DFT results

## Ti2InC (P63/mmc), (11-20) surface, 4.7 Å film
GGA-PBEsol results
surface energy: 2.39 J/m²

## cobalt nickel silicide (Co₂NiSi₆) (Immm), (001) facet, 16.8-Å-thick slab
DFT-LDA results
density of states within about 0.2 eV of the Fermi level: 0.352 states/eV per atom

## barium lead sulfide (BaPbS₂) (R3̄m)
SevenNet-0 (machine-learned potential) results
bulk modulus: 47 GPa

## lithium aluminum gallium oxide (Li₃Al₂GaO₆) (C2/m)
GGA-PBEsol results
energy of formation: -2.57 eV per atom

## GeSe, isolated sheet
GGA-PBE results
ionization potential: 4.52 eV

## cobalt nickel phosphide (CoNiP₂) (Pmma)
GGA-PBEsol results
volume: 11.9 Å³ per atom

## V3Si4As2 (C222), (001) surface, 12.9 Å film
GGA-PBEsol results
mean distance to the nearest neighbour: 2.433 Å
distance between the film's outermost nuclei: 11.05 Å
shortest distance between two atoms: 2.389 Å

## wurtzite SiC
HSE06@PBE results
computed widest gap near the Fermi level: 3.197 eV
computed gap between filled and empty levels: 3.197 eV
experimental value: band gap 3.3 eV (2H)